Simulation summary

crystal & system & functional & remark & result \\
\hline
free pair of neutral selenium and cesium atoms & lowest-energy electronic solution found, classical scattering integral over the repulsive part of the pair potential, energy as ECM & scalar-relativistic Hartree-Fock & not checked against measurements & transport cross-section σtr at E = 100 eV 5.56 Å²; transport cross-section σtr at E = 300 eV 3.36 Å²; transport cross-section σtr at E = 1000 eV 1.81 Å²; transport cross-section σtr at E = 3000 eV 0.941 Å² \\
an isolated pair of neutral Mn and Os atoms & lowest electronic state found, classical scattering by the repulsive part of the potential, by centre-of-mass energy & scalar-relativistic PBE0 & not checked against measurements & transport cross-section σtr at E = 100 eV 3.91 Å²; transport cross-section σtr at E = 300 eV 2.62 Å²; transport cross-section σtr at E = 1000 eV 1.54 Å²; transport cross-section σtr at E = 3000 eV 0.856 Å² \\
free pair of neutral ruthenium and gold atoms & lowest-energy electronic solution found, classical scattering integral over the repulsive part of the pair potential, energy as ECM & scalar-relativistic ωB97M-V & not checked against measurements & transport cross-section σtr at E = 100 eV 5.21 Å²; transport cross-section σtr at E = 300 eV 3.44 Å²; transport cross-section σtr at E = 1000 eV 2.04 Å²; transport cross-section σtr at E = 3000 eV 1.16 Å² \\
free pair of neutral krypton and rhodium atoms & lowest-energy electronic solution found, classical scattering integral over the repulsive part of the pair potential, energy as ECM & scalar-relativistic r2SCAN & not checked against measurements & transport cross-section σtr at E = 100 eV 4.63 Å²; transport cross-section σtr at E = 300 eV 2.99 Å²; transport cross-section σtr at E = 1000 eV 1.67 Å²; transport cross-section σtr at E = 3000 eV 0.868 Å² \\
free pair of neutral chromium and xenon atoms & lowest-energy electronic solution found, classical scattering integral over the repulsive part of the pair potential, energy as ECM & scalar-relativistic CCSD(T) & not checked against measurements; less sure, as one determinant describes the pair poorly & transport cross-section σtr at E = 100 eV 4.79 Å²; transport cross-section σtr at E = 300 eV 2.92 Å²; transport cross-section σtr at E = 1000 eV 1.51 Å²; transport cross-section σtr at E = 3000 eV 0.784 Å² \\
an isolated pair of neutral N and Te atoms & lowest electronic state found, classical scattering by the repulsive part of the potential, by centre-of-mass energy & scalar-relativistic Hartree-Fock & not checked against measurements & transport cross-section σtr at E = 100 eV 3.17 Å²; transport cross-section σtr at E = 300 eV 1.80 Å²; transport cross-section σtr at E = 1000 eV 0.862 Å²; transport cross-section σtr at E = 3000 eV 0.381 Å² \\
free pair of neutral magnesium and thallium atoms & lowest-energy electronic solution found, classical scattering integral over the repulsive part of the pair potential, energy as ECM & scalar-relativistic MP2 & not checked against measurements & transport cross-section σtr at E = 100 eV 4.07 Å²; transport cross-section σtr at E = 300 eV 2.49 Å²; transport cross-section σtr at E = 1000 eV 1.27 Å² \\
free pair of neutral oxygen and krypton atoms & lowest-energy electronic solution found, classical scattering integral over the repulsive part of the pair potential, energy as ECM & scalar-relativistic MP2 & not checked against measurements & transport cross-section σtr at E = 100 eV 2.59 Å²; transport cross-section σtr at E = 300 eV 1.57 Å²; transport cross-section σtr at E = 1000 eV 0.742 Å²; transport cross-section σtr at E = 3000 eV 0.329 Å² \\
free pair of neutral silver and cadmium atoms & lowest-energy electronic solution found, classical scattering integral over the repulsive part of the pair potential, energy as ECM & scalar-relativistic CCSD(T) & not checked against measurements; less sure, as one determinant describes the pair poorly & transport cross-section σtr at E = 100 eV 5.40 Å²; transport cross-section σtr at E = 300 eV 3.46 Å² \\
free pair of neutral gallium and xenon atoms & lowest-energy electronic solution found, classical scattering integral over the repulsive part of the pair potential, energy as ECM & scalar-relativistic ωB97M-V & not checked against measurements & transport cross-section σtr at E = 100 eV 4.90 Å²; transport cross-section σtr at E = 300 eV 3.01 Å²; transport cross-section σtr at E = 1000 eV 1.67 Å²; transport cross-section σtr at E = 3000 eV 0.873 Å² \\
free pair of neutral sulfur and ruthenium atoms & lowest-energy electronic solution found, classical scattering integral over the repulsive part of the pair potential, energy as ECM & scalar-relativistic Hartree-Fock & not checked against measurements & transport cross-section σtr at E = 100 eV 3.73 Å²; transport cross-section σtr at E = 300 eV 2.34 Å²; transport cross-section σtr at E = 1000 eV 1.21 Å²; transport cross-section σtr at E = 3000 eV 0.582 Å² \\
free pair of neutral hydrogen and niobium atoms & lowest-energy electronic solution found, classical scattering integral over the repulsive part of the pair potential, energy as ECM & scalar-relativistic LDA & not checked against measurements & transport cross-section σtr at E = 100 eV 1.09 Å²; transport cross-section σtr at E = 300 eV 0.505 Å²; transport cross-section σtr at E = 1000 eV 0.168 Å²; transport cross-section σtr at E = 3000 eV 0.0531 Å² \\
an isolated pair of neutral F and Lu atoms & lowest electronic state found, classical scattering by the repulsive part of the potential, by centre-of-mass energy & scalar-relativistic CCSD(T) & not checked against measurements & transport cross-section σtr at E = 100 eV 2.87 Å²; transport cross-section σtr at E = 300 eV 1.78 Å²; transport cross-section σtr at E = 1000 eV 0.947 Å²; transport cross-section σtr at E = 3000 eV 0.468 Å² \\
free pair of neutral gallium and niobium atoms & lowest-energy electronic solution found, classical scattering integral over the repulsive part of the pair potential, energy as ECM & scalar-relativistic Hartree-Fock & not checked against measurements & transport cross-section σtr at E = 100 eV 4.37 Å²; transport cross-section σtr at E = 300 eV 2.64 Å²; transport cross-section σtr at E = 1000 eV 1.43 Å²; transport cross-section σtr at E = 3000 eV 0.769 Å² \\
free pair of neutral nitrogen and rhenium atoms & lowest-energy electronic solution found, classical scattering integral over the repulsive part of the pair potential, energy as ECM & scalar-relativistic MP2 & not checked against measurements & transport cross-section σtr at E = 100 eV 2.63 Å²; transport cross-section σtr at E = 300 eV 1.66 Å²; transport cross-section σtr at E = 1000 eV 0.861 Å²; transport cross-section σtr at E = 3000 eV 0.413 Å² \\
free pair of neutral zinc and gallium atoms & lowest-energy electronic solution found, classical scattering integral over the repulsive part of the pair potential, energy as ECM & scalar-relativistic MP2 & not checked against measurements & transport cross-section σtr at E = 100 eV 3.61 Å² \\